| Crystal | Symmetry | Functional | Remark | Mixing enthalpy with respect to P2/c TiCl4 and P2/c TiBr4 [meV per atom] |
|---|---|---|---|---|
| ordered TiBr1.5Cl2.5 | P1 | rSCAN | doubtful: it includes the strain energy of another functional's geometry | 2.049 |